- Ca6RhPd (#12): r²SCAN+rVV10 distance between the nearest calcium and rhodium atoms 2.76 angstrom, distance between the nearest calcium and palladium atoms 2.84 angstrom
- Ti2Ni2GaBi (I-42d): r²SCAN distance between the nearest titanium and nickel atoms 2.42 angstrom, distance between the nearest nickel and gallium atoms 2.48 angstrom, distance between the nearest nickel and bismuth atoms 2.59 angstrom